Computed values

[DFT (r2SCAN)] amorphous InGaZnO4 of low density (5.53 g/cm³), O atom (neighbours Ga at 1.82 Å (which has 4 O), Ga at 1.84 Å (4 O), Zn at 1.97 Å (3 O); 2.66 Å from the defect) at an O vacancy (charge 0; the missing O was bonded to 2 Ga and 2 Zn; nearest metals Ga at 1.2 Å, Zn at 1.8 Å, Zn at 1.9 Å, Ga at 2.6 Å and Ga at 2.9 Å) (remark: not checked against measurements; a learned potential made the glass; with the core hole its sign may differ): initial-state chemical shift of the O 1s binding energy from its mean in the defect-free film = 0.62 eV, defect-induced initial-state shift in the O 1s binding energy of the same atom = 0.41 eV